Simulation summary

A neutral Ba vacancy (site 2 of 2) in Ba3ZrRu2O9 [P63/mmc] (30-atom cell, from the pure elements) was studied in r2SCAN-L, where its formation energy equals 6.8 eV. Hf2In3Ti4 [C2/m] was studied in PBEsol, where its calculated bandgap equals 0.0 eV. Te_Se in FeRhSe2 [P-4m2] (25% Te substitution) was studied in rVV10, where its a-axis length equals 3.897 Å, its cell parameter along the c axis equals 5.552 Å, its mean distance between the dopant and its 4 nearest neighbours equals 2.581 Å and its relative change in volume per atom equals 5.030 %. W_Bi in Bi3SSc5 [P6_3/mcm] (8.33% W substitution) was studied in HSE06, where its N(E) within ~0.4 eV of EF equals 0.497 states/eV per atom. Within PBEsol, the (110) facet of La3NSeTe [P2_1/m] (3.8 Å thick layer) is found to have a surface energy per unit area of 0.7 J m⁻². Te_In× (next to 6 Te) in HgIn2Te2 [P-1] (30 atoms per supercell) was studied in SOGGA, where its N(E) within ~0.4 eV of EF equals 0.376 states/eV per atom. Zn substituting for Ga (site 1 of 2) in Sc3GaO6 [R-3] (1 in 4) was studied in PBEsol, where its M_tot per cell equals 1 Bohr magnetons and its maximum local spin moment equals 0.142 Bohr magnetons. Within HSE06, a sheet of HfSeTe (remark: doubtful) is found to have a calculated largest gap near EF of 0.517 eV and a calculated highest occupied to lowest unoccupied eigenvalue gap of 0.517 eV. W_Pb in rock-salt PbS (1 of 16 replaced) was studied in PBEsol (remark: doubtful: the moment doesn't fit the electron count, so bands are partly filled on this k-mesh), where its M_tot per cell equals 3.332 Bohr magnetons and its maximum local spin moment equals 1.639 Bohr magnetons. Within HISS, a film, in (001) orientation, of HfO4V (thickness ≈ 10 Å, indexed as {110} in the underlying tetragonal cell, Se substituted for the outermost O) (remark: doubtful: the k-mesh, or the interpolation on it, may be too coarse) is found to have a net spin moment of 0.2 μB per atom. The (11-20) facet of BaCuSr2 [R-3m] (10.9 Å thick layer) was studied in PBEsol, where its surface energy per unit area equals 0.5 J m⁻². Within r2SCAN, the (001) facet of CuSiZr [Pnma] (7.2 Å thick layer) is found to have a N(E) within ~0.2 eV of EF of 0.738 states/eV per atom. Within WC, the (311) surface of Pt [Fm-3m] (9.5 Å film) is found to have a N(E) within ~0.2 eV of EF of 1.825 states/eV per atom. Within vdW-DF2, a two-dimensional structure of Hf2Se8TaZr [Pm] (2L) is found to have a N(E) within ~0.2 eV of EF of 0.328 states/eV per atom. Ru_Fe in B2FeNb2 [P4/mbm] (1 of 6 replaced) was studied in HSE06, where its substitution energy equals -0.4 eV. Within r2SCAN, Cd_Zr in rock-salt CZr [Fm-3m] (6.25% Cd substitution) is found to have an a-axis length of 4.720 Å, a mean distance between the dopant and its 6 nearest neighbours of 2.460 Å and a relative change in volume per atom of 0.554 %. Within HSE06, the (10-10) facet of As2BaCu4 [R-3m] (6.0 Å thick layer) (remark: doubtful: it includes the strain energy of another functional's geometry) is found to have a surface energy per unit area of 0.9 J m⁻². Pt_Ru (13-fold site) in MoRu3Si2 [P4/mmm] (1 of 12 replaced) was studied in r2SCAN, where its N(E) within ~0.4 eV of EF equals 0.345 states/eV per atom. CaPtPdAl2 [P4/nmm] was studied in HSEsol, where its N(E) within ~0.4 eV of EF equals 0.382 states/eV per atom. Within GW (G0W0 from r2SCAN), Te_Zn× in ordered Cd0.25Zn0.75S0.75Te0.25 [R3m] (32 atoms per supercell) is found to have a calculated largest gap near EF of 1.578 eV and a calculated highest occupied to lowest unoccupied eigenvalue gap of 1.578 eV. As_i× in ordered AlP0.875As0.125 [Amm2] (vs. pure elements, 32 atoms/cell) was studied in r2SCAN+D3(BJ) (remark: doubtful), where its formation energy equals 4.1 eV. The (010) facet of Ca2O6PbSn [P2_1/c] (5.8 Å thick layer) was studied in r2SCAN+rVV10, where its ionisation energy equals 6.0 eV. The (010) facet of Ge2Ni2Pd4Si [Amm2] (21.7 Å thick layer) was studied in N12, where its workfunction equals 4.3 eV. Ag3RbSe2 [P-3m1] was studied in AM05, where its hole eff. mass (directional harmonic avg.) equals 0.556 m_0.